crystal & space group & system & functional & remark & highest phonon wavenumber at q = 0 (without LO–TO splitting) [cm-1] \\
\hline
rhombohedral MnNiF$_6$ & R-3 & - & PET-OMat-S (machine-learned potential) & without LO-TO splitting & 565 \\
hexagonal MgRhZn & P-62m & - & DFT-PBEsol & without LO-TO splitting & 264 \\
orthorhombic VSe$_2$ & Pnma & lattice parameters set to HfSe$_2$ values & SevenNet-l3i5 (machine-learned potential) & without LO-TO splitting & 266 \\
tetragonal TiCr$_5$Ga$_2$ & P-4m2 & - & DFT-HSE06 & without LO-TO splitting & 372 \\
cubic VRh$_3$ & Pm-3m & +1.5% uniaxial deformation along [111], cell otherwise fixed & HSE12 & without LO-TO splitting & 256 \\
cubic GeF$_4$ & I-43m & 4 GPa & r2SCAN+D3(BJ) & without LO-TO splitting & 764 \\
rhombohedral MgHf$_2$C & R3m & - & MACE-MPA-0 (machine-learned potential) & without LO-TO splitting & 419 \\
La2AsSe & P4/mmm & - & DFT-PBEsol & without LO-TO splitting & 179 \\